DFT results

crystal; space group; case; method; remark; result
intermetallic MnRh2Ga; Fm-3m, #225; -; HSEsol; -; "mean density of states in a window of roughly ±0.4 eV centred on EF 0.320 states/eV per atom; spin polarization near the Fermi level 21.65 %; largest local magnetic moment (spin contribution) 4.151 μB"
FeSi2; P4/mmm; Mo substituting for Si, 1 in 16; HISS; -; mean density of states in a window of roughly ±0.4 eV centred on EF 0.178 states/eV per atom
intermetallic PdZn3; I4/mmm, #139; Zn_Pd (q = 0), 36 atoms per supercell; optPBE-vdW; -; mean density of states in a window of roughly ±0.4 eV centred on EF 0.206 states/eV per atom
intermetallic Mg5Zn4; I4/mmm, #139; -; PBEsol; -; mean density of states in a window of roughly ±0.4 eV centred on EF 0.351 states/eV per atom
intermetallic Ti7Co3; P6_3mc, #186; H_i (q = 0), 40 atoms per supercell; PBEsol; -; mean density of states in a window of roughly ±0.4 eV centred on EF 1.220 states/eV per atom
La4SnSbSe2; P2/m; -; r2SCAN+D3(BJ); doubtful; mean density of states in a window of roughly ±0.4 eV centred on EF 0.324 states/eV per atom
AuInO2; R-3m; -; PBEsol; -; mean density of states in a window of roughly ±0.4 eV centred on EF 0.155 states/eV per atom
MgY2Rh; P4/mmm; In substituting for Mg, 1 in 8; r²SCAN; -; mean density of states in a window of roughly ±0.4 eV centred on EF 0.669 states/eV per atom
cobalt palladium silicide (Co2Pd3Si10); Immm, #71; -; r²SCAN; -; mean density of states in a window of roughly ±0.4 eV centred on EF 0.184 states/eV per atom
intermetallic MoAl5; P6_322, #182; Au_Mo, on 1 of 8 sublattice sites; r²SCAN; -; mean density of states in a window of roughly ±0.4 eV centred on EF 0.224 states/eV per atom
intermetallic Ru2Al3; I4/mmm, #139; -; optB88-vdW; -; mean density of states in a window of roughly ±0.4 eV centred on EF 0.336 states/eV per atom
intermetallic Mg3YScCo2; C2/m, #12; -; PBEsol; -; "mean density of states in a window of roughly ±0.4 eV centred on EF 0.824 states/eV per atom; excess enthalpy over a mechanical mixture of Cmmm Mg3Y2Co2 and Cmmm Mg3Sc2Co2 13.02 meV per atom"
intermetallic La2RuIr3; P6_3/mmc, #194; -; PBEsol; -; "mean density of states in a window of roughly ±0.4 eV centred on EF 0.790 states/eV per atom; G_VRH 63.49 GPa; Hill Young's modulus EH 171.0 GPa; elastic modulus C11 298.5 GPa; elastic modulus C12 137.1 GPa; elastic modulus C13 130.7 GPa"
zirconium palladium germanide (Zr2PdGe2); C2/m, #12; Si_Ge (next to 1 Ge, 3 Pd and 5 Zr), on 1 of 12 sublattice sites; r²SCAN; -; mean density of states in a window of roughly ±0.4 eV centred on EF 0.447 states/eV per atom
Al4BN2As3; Cm, #8; -; r²SCAN; -; mean density of states in a window of roughly ±0.4 eV centred on EF 0.124 states/eV per atom
intermetallic Ti2NbZn; P4/mmm, #123; V_Nb (q = 0), 32 atoms per supercell; LDA; -; mean density of states in a window of roughly ±0.4 eV centred on EF 1.141 states/eV per atom
La2Rh3AuGa4; P-4m2; -; r²SCAN; -; mean density of states in a window of roughly ±0.4 eV centred on EF 0.706 states/eV per atom
intermetallic Zr3In; P6_3/mmc, #194; Tl_In (site 2 of 2), on 1 of 8 sublattice sites; SOGGA11; -; mean density of states in a window of roughly ±0.4 eV centred on EF 0.971 states/eV per atom
Sr8Pd5Au; I-4; Ca substituting for Sr (next to 1 Au and 2 Pd), 1 in 16; PBEsol; -; mean density of states in a window of roughly ±0.4 eV centred on EF 0.467 states/eV per atom
RuN2; Pnnm; W substituting for Ru, 1 in 8; LDA; -; mean density of states in a window of roughly ±0.4 eV centred on EF 0.413 states/eV per atom
silver copper titanium sulfide (AgCu2TiS4); I-42m, #121; Se_S, on 1 of 16 sublattice sites; optPBE-vdW; -; mean density of states in a window of roughly ±0.4 eV centred on EF 0.650 states/eV per atom
intermetallic NbFe8Al3; P3m1, #156; -; PBEsol; -; "mean density of states in a window of roughly ±0.4 eV centred on EF 1.019 states/eV per atom; spin polarization near the Fermi level 1.10 %; largest local magnetic moment (spin contribution) 1.517 μB"
La3Co3Ni3As5P; P2, #3; dopants far apart; r²SCAN; -; mean density of states in a window of roughly ±0.4 eV centred on EF 0.567 states/eV per atom
intermetallic YZr2Pt9; P4/mmm, #123; Nb_Zr, on 1 of 4 sublattice sites; r²SCAN; -; mean density of states in a window of roughly ±0.4 eV centred on EF 0.241 states/eV per atom